With DFT-r2SCAN, we obtain for a Ga atom (bonded to 5 O; 3.95 Å from the defect) at an O vacancy (charge 0; the missing O was bonded to 1 Ga and 2 Zn; nearest metals Zn at 1.8 Å, Zn at 2.4 Å, Ga at 3.5 Å, Zn at 3.6 Å and Zn at 3.6 Å) in glassy InGaZnO₄ (remark: such values missed their lab check; a learned potential made the glass; it may ionize in a larger cell; includes a lasting rearrangement of the glass; the sign means little, as η is near 1) a C_Q (e²qQ/h) of ⁷¹Ga of 14.2 MHz and an EFG asymmetry parameter η of 0.94.